compound  space group  system  method  remark  result
orthorhombic TaTe5  Cmcm  sheet, 2 layers  rVV10  -  electronic DOS in a window of about ±0.2 eV centered on the Fermi energy 0.496 states/eV per atom
Ru2NiAl2  I4mm  -  WC  -  electronic DOS in a window of about ±0.2 eV centered on the Fermi energy 1.102 states/eV per atom
MnNi5  Cmmm  -  HSEsol  -  electronic DOS in a window of about ±0.2 eV centered on the Fermi energy 0.289 states/eV per atom; spin polarisation of the electronic states near the Fermi level -17.60 %; highest spin moment of any atom 3.823 Bohr magnetons
orthorhombic Zr2Ru3PdSi3  Amm2  (110) surface plane, 5.3 Å film  WC  -  electronic DOS in a window of about ±0.2 eV centered on the Fermi energy 0.591 states/eV per atom
CoPt2Cu  -  (110) film, about 8 Å thick  DFT-LDA  -  electronic DOS in a window of about ±0.2 eV centered on the Fermi energy 1.127 states/eV per atom; spin polarisation of the electronic states near the Fermi level -50.31 %; highest spin moment of any atom 1.993 Bohr magnetons
tetragonal HfCu4Zn4  I4/mmm  (110) surface plane, 11.9 Å film  N12  -  electronic DOS in a window of about ±0.2 eV centered on the Fermi energy 0.446 states/eV per atom
orthorhombic BaNiGe  Cmce  (001) surface plane, 11.6 Å film  GGA-PBEsol  -  electronic DOS in a window of about ±0.2 eV centered on the Fermi energy 0.990 states/eV per atom
monoclinic La6NSe3S2  C2/m  (010) surface plane, 18.4 Å film  r2SCAN meta-GGA  -  electronic DOS in a window of about ±0.2 eV centered on the Fermi energy 0.501 states/eV per atom
V4CuTe8  F-43m  (001) surface, 16.1 Å film  r2SCAN meta-GGA  -  electronic DOS in a window of about ±0.2 eV centered on the Fermi energy 0.428 states/eV per atom; spin polarisation of the electronic states near the Fermi level 13.98 %; highest spin moment of any atom 1.970 Bohr magnetons
α-ZrSi  Pnma  (110) surface, 5.0 Å film  r2SCAN meta-GGA  -  electronic DOS in a window of about ±0.2 eV centered on the Fermi energy 0.464 states/eV per atom
SrAu2Al2  I4/mmm  (100) surface, 6.5 Å film  GGA-PBEsol  -  electronic DOS in a window of about ±0.2 eV centered on the Fermi energy 0.509 states/eV per atom
cubic WPd12  Im-3  (001) surface plane, 3.7 Å film  HSEsol  -  electronic DOS in a window of about ±0.2 eV centered on the Fermi energy 0.381 states/eV per atom
tetragonal Mg4AgIn5  P4/mmm  -  HSE06 hybrid DFT  -  electronic DOS in a window of about ±0.2 eV centered on the Fermi energy 0.300 states/eV per atom
tetragonal Ru4AuAl5  P4/mmm  -  OFR2  -  electronic DOS in a window of about ±0.2 eV centered on the Fermi energy 0.527 states/eV per atom
Fe4Al3  -  (001) film, about 10 Å thick ({100} on the underlying cubic axes), with Si for the outermost Al  r2SCAN meta-GGA  -  electronic DOS in a window of about ±0.2 eV centered on the Fermi energy 0.504 states/eV per atom; spin polarisation of the electronic states near the Fermi level -15.11 %; highest spin moment of any atom 2.557 Bohr magnetons
tetragonal PtAl4Ge  P4/mmm  (101) surface plane, 6.9 Å film  GGA-PBEsol  -  electronic DOS in a window of about ±0.2 eV centered on the Fermi energy 0.271 states/eV per atom
MgPd2As  Cmcm  (001) surface, 14.4 Å film  GGA-PBEsol  -  electronic DOS in a window of about ±0.2 eV centered on the Fermi energy 0.460 states/eV per atom
MgNbPt2  P4/mmm  (110) surface, 10.1 Å film  HSE06 hybrid DFT  -  electronic DOS in a window of about ±0.2 eV centered on the Fermi energy 0.431 states/eV per atom
tetragonal ZrPdAg  I4mm  -  mBEEF  -  electronic DOS in a window of about ±0.2 eV centered on the Fermi energy 0.404 states/eV per atom; average Fermi velocity 5.078 10⁵ m/s
SrRhPdP2  I-4m2  -  r2SCAN meta-GGA  -  electronic DOS in a window of about ±0.2 eV centered on the Fermi energy 0.597 states/eV per atom
monoclinic La2Pd2Au3  C2/m  (001) surface plane, 13.4 Å film  GGA-PBEsol  -  electronic DOS in a window of about ±0.2 eV centered on the Fermi energy 0.545 states/eV per atom
monoclinic Sr4Cu2Al3  C2/m  (110) surface plane, 15.5 Å film  BEEF-vdW  -  electronic DOS in a window of about ±0.2 eV centered on the Fermi energy 0.744 states/eV per atom
Ni2AgSi  P4/mmm  -  GGA-PBEsol  -  electronic DOS in a window of about ±0.2 eV centered on the Fermi energy 0.402 states/eV per atom; average Fermi velocity 5.450 10⁵ m/s; GH 65.58 GPa; aggregate Young's modulus Y (VRH) 175.0 GPa; second-order elastic constant C11 259.5 GPa; second-order elastic constant C12 145.8 GPa
hexagonal Sr2Cu3Al6  P-62m  (10-10) surface plane, 6.7 Å film  r2SCAN meta-GGA  doubtful  electronic DOS in a window of about ±0.2 eV centered on the Fermi energy 0.356 states/eV per atom